First-principles data

According to transition-state theory on ωB97M-V//r2SCAN+rVV10, the reaction Ru(tmm)(CO)3 → RuC7H6O3* (in which its C bonds to the surface's O; Ru(tmm)(CO)3 = tricarbonyl(trimethylenemethane)ruthenium) on bare amorphous HfO2 (1.19 nm² cell, gas at 10 Pa) (remark: r2SCAN+rVV10 missed its lab check on sticking probabilities; one patch of a glass that a learned potential made) has a base-10 logarithm of the reverse rate coefficient in s⁻¹ at 250 °C of 7.8. According to transition-state theory on rev-vdW-DF2//r2SCAN+rVV10, bis(cyclopentadienyl)nickel adsorbed on a full inhibitor layer of aniline (bound by aniline → C6H6N* + ½ H2; 4.5 per nm²) on clean (100) surface of TiN (1.78 nm² cell) (remark: not checked against measurements; its electronic state is in doubt; with estimated vibrations) has a log10 of the molecular desorption rate constant in s⁻¹ at 150 °C of 12.9. At the r2SCAN+rVV10 level, the reaction CCTBA → Co2(CO)5(C6H10)* + CO* (CCTBA = dicobalt hexacarbonyl tert-butylacetylene) at a full inhibitor layer of aniline (bound by aniline → C6H6N* + ½ H2; 5.4 per nm²), less one molecule per cell, on bare Cu(111) (1.48 nm² cell) (remark: a surface atom is drawn up, over an unknown barrier; an unconfirmed saddle) shows a reacting Co···C separation at the transition state of 2.47 Å and a reacting C···Cu separation at the transition state of 1.82 Å. At the RPBE//r2SCAN+rVV10 level, the reaction SiMe2(tBu)(NMe2) → SiMe2(tBu)* + NMe2* (SiMe2(tBu)(NMe2) = (tert-butyl)(dimethylamino)dimethylsilane) on bare W(110) (1.13 nm² cell) (remark: r2SCAN+rVV10 missed its lab check on barriers) shows a transition-state energy relative to the adsorbed state of 1.35 eV and a saddle-point energy relative to the isolated reactants of 2.15 eV.